First-principles data

MgSnSb2 [I-42d, tetragonal] | HSE06 | density 4.632 g/cm³ | mean distance to the nearest neighbour 2.822 Å | lattice constant a 6.559 Å | lattice constant c 12.88 Å | mean distance from Mg to its 4 nearest neighbours 2.825 Å
WPd4 [I4/m, tetragonal] | PBEsol | volume 14.5 Å³ per atom
Hf2HgN [P63/mmc, hexagonal] | LDA | formation energy -1.60 eV per atom
V2FeRu [P4/mmm], 1 + 1 superlattice | r²SCAN (remark: doubtful: it includes the strain energy of another functional's geometry) | formation energy -0.18 eV per atom
BeHgGe2As4 [I-4, tetragonal] | PBEsol | formation energy -0.03 eV per atom
CuInBr4 [I-4] | revTPSS | calculated band gap 1.45 eV
Sr3MgSe2S2 [P4mm], 2 + 2 superlattice | LDA (remark: doubtful: it includes the strain energy of another functional's geometry) | formation energy -1.90 eV per atom
Zn2Sn2PBi2Sb [P1, triclinic] | PBEsol | density of states within about 0.4 eV of the Fermi level 0.098 states/eV per atom
TiCoRhSi [Cmmm, orthorhombic], m/n superlattice, m = 2, n = 2 | PBEsol | density 7.941 g/cm³ | mean distance to the nearest neighbour 2.539 Å | lattice constant a 5.457 Å | lattice constant b 6.687 Å | lattice constant c 10.90 Å | mean distance from Rh to its 12 nearest neighbours 2.644 Å
BaSrZr2As4 [P-3m1], 2 + 2 superlattice | PBEsol | formation energy -1.15 eV per atom
Cu4SnGeS6 [P1, triclinic], m/n superlattice, m = 2, n = 2 | PET-OMat-S+D3(BJ) (machine-learned potential) | volume 18.8 Å³ per atom
Ti2AgAu [Pmm2, orthorhombic], m/n superlattice, m = 3, n = 3 | v2-sregTM | density of states within about 0.4 eV of the Fermi level 0.883 states/eV per atom | spin polarisation near the Fermi level 18.33 % | largest spin moment on one atom 0.840 μB